r²SCAN predicts that SrS2 (I4/mmm) has a mass density of 3.143 g/cm^3, a mean distance to the closest neighbouring atom of 2.443 Å, an a-axis lattice constant of 4.056 Å, a unit-cell edge length c of 9.745 Å and a mean distance between the S site and its first-shell neighbors of 2.134 Å.

PBE+D3(BJ) predicts that B2 cesium auride (at 2 GPa) has a calculated lowest direct bandgap of 1.067 eV.

PBE gives rhombohedral Mg2CdZn2O5 (R3m) (+2.25% biaxial strain in the (10-10) plane, other dimensions held) an electron band mass of 0.18 m_e.

r²SCAN gives tetragonal CoTa2O6 (cobalt tantalate) (P42/mnm) (spins alternating (001) planes) a net spin moment of 0.00 Bohr magnetons per atom.